At the DD-RSH-CAM level, In on Zr's site in ZrO2 in Pca21 shows a distance from the In atom to its nearest neighbour, O (charge +1) of 2.02 Å, a displacement of the In atom from the lattice site (charge +1) of 0.29 Å, a distance from the In atom to its nearest neighbour, O (charge -1) of 2.09 Å and a displacement of the In atom from the lattice site (charge -1) of 0.05 Å. At the LAK level, TaRuSi in Ima2 (r²SCAN meta-GGA geometry, axes labelled b, a, c from longest to shortest) shows a ballistic conductance per area (across the (001) plane) of 0.164 ×10¹⁵ S/m², a ballistic conductance per area (across the (100) plane) of 0.446 ×10¹⁵ S/m², a ballistic conductance per area (across the (010) plane) of 0.177 ×10¹⁵ S/m², a ballistic conductance per area (across the (110) plane) of 0.390 ×10¹⁵ S/m², a ballistic conductance per area (across the (101) plane) of 0.323 ×10¹⁵ S/m² and a ballistic conductance per area (across the (011) plane) of 0.177 ×10¹⁵ S/m². According to r²SCAN+rVV10//rev-vdW-DF2, Si2H6* → SiH3SiH2* + H* on O-precovered, Si-terminated tetragonal MoSi2(112) (12.1 O/nm²) (lateral cell area: 1.24 nm²) (remark: the same calculation in rev-vdW-DF2 missed its lab check on clean surfaces' barriers; the layer has a lower arrangement that the search missed; the surface itself rearranges; may include a further rebuilding of the surface; it binds differently on the clean surface) has an energy of the transition state less that on the clean surface, both relative to the gas of 0.44 eV. According to transition-state theory on rev-vdW-DF2//r²SCAN+rVV10 (no better than guessing on published processes), the initial uptake of pentakis(dimethylamido)tantalum after the inhibitor (dimethylamino)trimethylsilane (100 Pa; a layer with a one-molecule gap in each cell wherever it stays, which leaves SiOCH with none) on bare W(110) surface versus a methylated amorphous SiO2 surface used to model SiOCH, with 2.8 Si-CH3 and 1.4 OH per nm² (precursor partial pressure 10 Pa) (remark: this method missed its lab check on sticking probabilities; first steps on ideal surfaces, not a film's selectivity; one patch of a glass that a learned potential made; the limits are for a further step that takes 1 s or no time; the slab may have a lower form; this approach missed its lab check on selectivity; uptake on W(110) is rough) has a lower limit of log10 of the uptake rate on W(110) over that on SiOCH (150 °C) of -11.4, a lower limit of log10 of the uptake rate on W(110) over that on SiOCH (250 °C) of -13.5, a lower limit of log10 of the uptake rate on W(110) over that on SiOCH (350 °C) of -14.7, a upper limit of log10 of the uptake rate on W(110) over that on SiOCH (150 °C) of -8.9, a upper limit of log10 of the uptake rate on W(110) over that on SiOCH (250 °C) of -9.1 and a upper limit of log10 of the uptake rate on W(110) over that on SiOCH (350 °C) of -9.1. According to optB88-vdW//rev-vdW-DF2, SiHCH2CHCH2(ads) → CH2CHCH2(ads) + SiH(ads) on mixed-terminated (Co/Si) CoSi(100) (remark: not checked against measurements) has a reaction energy (each species adsorbed separately) of 0.29 eV. According to ωB97M-V/C-PCM//B3LYP-D4, the aqueous cleavage of the Si-N bond of Si(NH2)2(OH)-NHSiH3 (a cluster model of silicon nitride) by acetic acid (3 additional explicit water molecules, 1 M etchant, associative mechanism) (remark: this method missed its lab check) has a Gibbs energy of the reactant complex relative to the separated reactants (25 °C) of 14.2 kJ/mol, a Gibbs energy of the first transition state relative to the separated reactants (Si-O forms, 25 °C) of 53.7 kJ/mol, a Gibbs energy of the first intermediate relative to the separated reactants (adduct, 25 °C) of 27.1 kJ/mol, a Gibbs energy of the second transition state relative to the separated reactants (H transfer, 25 °C) of 27.8 kJ/mol, a Gibbs energy of the second intermediate relative to the separated reactants (adduct, 25 °C) of -0.2 kJ/mol and a Gibbs energy of the third intermediate relative to the separated reactants (adduct, 25 °C) of -27.9 kJ/mol. According to HSE06 ΔSCF on r²SCAN+rVV10 geometries, a surface Al atom (bonded to 5 O, and to N of the adsorbate; 1.9 Å below the adsorbate-free surface's top heavy atom) beside intact adsorbed imidazole on amorphous Al2O3 bearing 7.2 OH groups per square nanometer (at a coverage of 0.90/nm²) (remark: one small patch, and a learned potential made the glass; the surface is metastable, as it has a lower form) has a core-level Al 2p3/2 binding-energy shift (relative to the substrate's own line) of 0.47 eV. According to optB88-vdW//rev-vdW-DF2, CH2CHCH(ads) → CHCHCH(ads) + H(ads) on Si-terminated TaSi2(10-12) (remark: not checked against measurements) has a reaction energy (each species adsorbed separately) of -0.43 eV.